With r²SCAN on r²SCAN+rVV10 geometries, we obtain for a surface O atom (bonded to 2 Ti, and to Ti of the adsorbate; 1.1 Å below the adsorbate-free surface's top heavy atom) beside the adsorbed product of the step O-TiCl3* + H2O → O-TiCl2(OH)* + HCl (earlier: TiCl4 binds at O-H and loses Cl as HCl) on (001)-oriented anatase TiO2 after surface hydroxylation (4.7 × 10¹⁴ terminal OH groups/cm²) (0.78 nm⁻² coverage) (remark: the real surface's full reconstruction is left out; the product may have lower forms) a ground-state partial charge on O from Bader analysis of -1.14 e and an atoms-in-molecules (AIM) charge on O with the core vacancy present and its charge counted of -0.74 e.
With HISS, we obtain for S on the N site of a two-Si-coordinated N dangling bond near the interface of Si3N4 on the polar surfaces of GaN (2.7 Å into amorphous Si3N4 from interface 1 (Ga face, (0001), of GaN)) (remark: one site in one model; a metastable level in HSE06; the glass itself may hold the carrier; the same calculation in HSE06 missed its lab check) a thermodynamic charge transition level ε(+1/0) referenced to the GaN valence band maximum of 0.89 eV.
Calculations on In in solid solution in rhenium (space group P6_3/mmc) with RPBE on r²SCAN geometries (remark: the same calculation in r2SCAN missed its lab check on differences between solutes) yield an activation energy for vacancy-mediated diffusion at equilibrium, referenced to the most stable site of 4.46 eV.
Calculations on interstitial H near the interface of Al2O3 on Si(001) (0.5 Å into the amorphous Al2O3 from interface 1, the upper (001) face of Si against Al2O3, bonded to 1 O at charge +1, bonded to 1 Al at charge -1) with HSE06 (remark: one site in one model; a metastable level; its rebonding leaves an atom further out short of a bond; this method missed its lab check; includes rebonding) yield a vertical charge transition level above the Si VBM (charge 0 → -1) of 1.20 eV, a Franck-Condon relaxation energy in charge state -1 after the vertical transition from 0 of 0.26 eV and a ΔQ = (Σ mi ΔR_i²)^½ between charge states 0 and -1 of 10.3 amu^½ Å.
With HSE06, we obtain for a near-interfacial O vacancy in the HfO2/GaAs(001) heterostructure (Ga-terminated substrate) (1.1 Å into the amorphous HfO2 from interface 2, the lower cation-terminated (001) face of GaAs against HfO2, at a site bonded to 1 Ga + 2 Hf, Fermi level at the VBM of GaAs, against O2 molecules) (remark: one site in one model; not checked against measurements) a formation energy of the defect with charge q = +1 of 4.75 eV and a formation energy of the defect with charge q = 0 of 5.00 eV.
With rev-vdW-DF2, we obtain for an ordered monolayer of the phosphonic acid C12H27O3P (R-PO(OH)2 → RPO3H* + H*, R = dodecyl, H* on a surface anion) on rutile GeO2, clean (110) surface (areal density 4.2 nm⁻², 3-molecule supercell) (remark: this kind of calculation missed its lab check; sensitive to the slab's thickness; such changes were mostly too negative; not every molecule is bonded to the surface; a proton has passed between the heads, so the equation gives their average form) a work function change upon coating (vacuum level shift, no band bending) of -2.05 eV.
With collision theory for hard spheres 5 Å across, we obtain for the bimolecular gas-phase insertion step GeH2 + HfI4 → Hf(GeH2I)I3 (remark: not checked against measurements; no saddle was found, and the real rate may be far lower; may be far slower at low pressure) an upper bound on log10(k∞/cm³ molecule⁻¹ s⁻¹) at 100 °C of -9.6, an upper bound on log10(k∞/cm³ molecule⁻¹ s⁻¹) at 200 °C of -9.5, an upper bound on log10(k∞/cm³ molecule⁻¹ s⁻¹) at 300 °C of -9.5 and an upper bound on log10(k∞/cm³ molecule⁻¹ s⁻¹) at 400 °C of -9.4.
With ωB97X-D3(BJ), we obtain for the gas-phase abstraction Ir(acac)(cod) + CH3 → Ir(cyclo[CH2CH2CHCHCH2CHCHCH])(acac) + CH4 (acac: acetylacetonate, cod: 1,5-cyclooctadiene) a molar activation entropy from infinitely separated reactants along the doublet reaction path at 1 bar and 298 K of -130.7 J/(mol K) and a ZPVE term in the enthalpy barrier for the doublet channel with respect to infinitely separated reactants of -3.4 kJ mol⁻¹.
With r²SCAN, we obtain for a Zn atom (bonded to 4 O; 3.32 Å from the defect) at an O vacancy holding one H (charge +1; as H on metal; the missing O was bonded to 3 In and 1 Zn; nearest metals Zn at 1.8 Å, In at 2.2 Å, In at 2.3 Å, In at 2.8 Å and In at 2.9 Å) in amorphous In-Zn oxide (In:Zn = 1:1) (remark: such values missed their lab check; a learned potential made the glass; the sign means little, as η is near 1) a QCC C_Q for Zn-67 of -17.1 MHz and an electric-field-gradient (EFG) asymmetry η of 0.93.
Calculations on a C atom (in a molecule with no bond to the surface; bonded to 3 H and C) of intact adsorbed HexSH on Si(100)-(2×1), with one OH and one H on each dimer, and every OH on the same side of the row (coverage 0.85 per nm²) with r²SCAN ΔSCF on r²SCAN+rVV10 geometries (remark: its lab check passed, but had no case like this; the surface is metastable, as it has a lower form) yield a binding energy Eb of the carbon 1s level with respect to the vacuum level of the surface without adsorbates (calibrated to one measured line) of 289.22 eV.
Calculations on the recoil ejection of MoF from the surface of initially adsorbate-free Mo(100) slab with F added at an areal density of 2.5 nm⁻² (7.908 eV outward recoil normal to the surface applied to all of MoF including shared ligands, one trajectory, 9 Mo-Mo and 1 F-Mo bonds to the surface, Mo 1.67 Å below the highest atom, A = 0.79 nm², T = 0 K) with r²SCAN molecular dynamics yield a spin magnetic moment within the atom-centered spheres of the MoF at 167.4 fs into the trajectory of 3.90 μB and a spin magnetic moment within the atom-centered spheres of the MoF at 216.43 fs into the trajectory of 3.92 μB.
Calculations on an O atom (bonded to 3 In; 2.47 Å from the defect) at an O vacancy holding one H (charge -1; as H on metal; the missing O was bonded to 4 In; nearest metals In at 1.7 Å, In at 2.4 Å, In at 2.5 Å, In at 2.5 Å and Zn at 2.8 Å) in amorphous indium-zinc oxide (2:1 In:Zn) with r²SCAN (remark: such values missed their lab check; a learned potential made the glass; it may ionize in a larger cell; metals trap two of the electrons, and in HSE06 such forms are almost never as stable as charge +1; includes a lasting rearrangement of the glass) yield a nuclear quadrupole coupling constant C_Q of ¹⁷O of 4.60 MHz and an electric-field-gradient (EFG) asymmetry η of 0.79.
Calculations on hydrogen interstitial migration in pentatitanium trisilicide (space group P6_3/mcm) (highest-energy TS for 3D migration, H coordination: 2 Si + 4 Ti) with r²SCAN yield a lower vibrational energy ħω of H perpendicular to the migration path (host atoms fixed) of 77 meV and a higher vibrational energy ħω of H perpendicular to the migration path (host atoms fixed) of 174 meV.
With r²SCAN with half a core hole, we obtain for an O atom (neighbours Ga at 1.81 Å (which has 4 O), In at 2.08 Å (6 O)) in amorphous indium gallium zinc oxide with an atomic ratio of In:Ga:Zn = 2:1:1 (defect-free, melt-quenched sample 8, broadened by 1 eV, energy scale aligned to the experimental peak of ZnO) (remark: not checked against measurements; a learned potential made the glass) a cross section at the 1st of 3 maxima in the O K-edge NEXAFS spectrum of 1.03 Mb, an O K-edge absorption cross section at the 2nd of 3 peaks of 0.96 Mb and an O K-edge XANES intensity at the top of peak 3 of 3 (as a cross section) of 0.52 Mb.
Calculations on one added water molecule (whole or as two hydroxyls) in amorphous Ga-Zn oxide (Ga:Zn = 1:2) (at a site beside a void where it rests at charge 0 as two hydroxyls, with O bonded to Ga at 1.90 Å, Zn at 2.03 Å, Zn at 2.44 Å, and O bonded to Zn at 1.99 Å, Zn at 2.05 Å, Zn at 2.36 Å) with HSE06 (remark: a learned potential made the glass; not checked against measurements, and a related check on crystals missed; one site in one model) yield an energy of two hydroxyls relative to the intact molecule of -0.42 eV.
Calculations on the reaction Si-H + CH3OH → Si-OCH3 + H2 of one molecule with one Si-H bond in hydrogenated amorphous Si network (H12Si108) in which 10% of the atoms are H (typical single bond, r = 1.49 Å, attacked Si (1 H, 3 Si), leaving H (1 Si)) with transition-state theory on r²SCAN+rVV10 (remark: not checked against measurements; a learned potential made the glass; no tunnelling or back reaction) yield a lg A at 25 °C (prefactor A in s⁻¹, incl. ZPVE contribution) of 13.9, a decadic logarithm of the rate coefficient in s⁻¹ for a molecule in the site neighbouring the bond at 400 °C of -4.1, a lg A at 400 °C (prefactor A in s⁻¹, incl. ZPVE contribution) of 12.7, a decadic logarithm of the rate coefficient in s⁻¹ for a molecule in the site neighbouring the bond at 900 °C of 2.7 and a lg A at 900 °C (prefactor A in s⁻¹, incl. ZPVE contribution) of 12.3.
With HSE06 ΔSCF on r²SCAN geometries, we obtain for a Zn atom (neighbours O at 1.84, 1.86 and 1.93 Å; nearest metal Zn at 2.73 Å; 2.46 Å from the defect) at an O vacancy (charge +2; the missing O was bonded to 1 In and 3 Zn; nearest metals Zn at 2.0 Å, Zn at 2.2 Å, Zn at 2.5 Å, In at 2.6 Å and In at 3.3 Å) in amorphous indium-zinc oxide (1:5 In:Zn) (remark: not checked against measurements; a learned potential made the glass; without the cell's charged background, about 0.2 eV higher per unit of positive charge) an EB(Zn 2p) − ⟨EB(Zn 2p, defect-free film)⟩ of 1.03 eV.
With RPBE//r²SCAN+rVV10, we obtain for the reaction Cu* + Cl* + CH3OH(g) → Cu vacancy + Cu(OCH3)(g) + HCl(g) at a top Cu atom (originally bonded to 3 Cl) on CuCl(110) (1.60 nm² cell) (remark: r2SCAN+rVV10 missed its lab check on which materials etch; the whole slab distorted, so it may not be the real surface) an overall reaction energy per atom removed of 2.82 eV.
Calculations on an isolated Sn adatom at the A step of stepped Ru(0001) (square microfacet) with transition-state theory on PBEsol (remark: the same calculation in r2SCAN+rVV10 missed its lab check on barriers) yield a per-path rate constant for adatom hopping on the terrace at 25 °C of 6.9e+09 s⁻¹, a per-path rate constant for adatom hopping on the terrace at 100 °C of 2e+10 s⁻¹ and a per-path rate constant for adatom hopping on the terrace at 250 °C of 6.9e+10 s⁻¹.
Calculations on diffusion of the interstitial Al along the Σ5 (210)[001] symmetric tilt grain boundary in rock-salt TiN with r²SCAN (remark: not checked against measurements; a path might leave an antisite behind) yield an activation energy for migration along [1-20] of 3.98 eV, an excess migration barrier over bulk for the easiest direction of -1.37 eV and a migration barrier in the easiest direction minus the bulk's, plus the segregation energy of -8.72 eV.
With HSE06, we obtain for a palladium-on-aluminum substitution (Pd_Al) in α-alumina (space group R-3c) (charge 0, spin 1/2, about C1 symmetry, nucleus: O with 3 Al at 1.82 to 1.96 Å and 1 Pd at 2.14 Å, 2.14 Å from the atom with the most spin) an integrated p spin density inside the atomic PAW sphere of 0.124 electrons.
Calculations on a zero-bias junction of FE Hf0.5Zr0.5O2(001) (Pca2_1) with Ti-terminated TiN(111) on both sides (cation-ordered alloy, 8 cation planes thick, rocksalt TiN coherently strained to the film, sharp interfaces, no domain walls, P with respect to cubic fluorite, oxygen excess of 1/6 per outermost cation at the upper interface, P toward that interface) with HSE06 band edges on the r²SCAN+rVV10 line-up (remark: this method missed its lab check; sensitive to spin) yield an electron Schottky barrier height with polarization pointing toward the interface of 1.15 eV.
Calculations on the band of the Si-O stretch of OH bonded to Ga and Si (one mode per cell) at the reacting site after the step O-SiH2(NHtBu)* + H2O → O-SiH2(OH)* + tBuNH2 (earlier: SiH2(NHtBu)2 binds at O-H and loses NHtBu as tBuNH2) on amorphous InGaZnO4 with 6.9 OH/nm² (supercell cross-section 1.2 nm²) with PBEsol (remark: one small patch, and a learned potential made the glass; the product may have lower forms) yield a ⟨d⟩ of the stretching bonds of 1.682 Å.
Calculations on acidic hydrolytic cleavage of the Ge-Ge linkage in the Ge cluster model GeH(GeH3)2-GeH3 with aqueous H3O⁺ (dissociative mechanism, 3 additional explicit waters, etchant concentration 1 mol/L) with ωB97M-V/SMD//B3LYP-D4 (remark: this method missed its lab check; the change with temperature is unreliable; ωB97M-V's barriers for Ge and SiGe are far above those from measured etch rates) yield a Gibbs free energy barrier at 80 °C (largest rise from the reactants or any preceding minimum) of 202.7 kJ mol⁻¹, a base-10 logarithm of the per-bond Eyring rate in s⁻¹ at 80 °C and an etchant concentration of 1 mol L⁻¹ of -17.1, a Gibbs free energy barrier at 160 °C (largest rise from the reactants or any preceding minimum) of 216.6 kJ mol⁻¹ and a base-10 logarithm of the per-bond Eyring rate in s⁻¹ at 160 °C and an etchant concentration of 1 mol L⁻¹ of -13.2.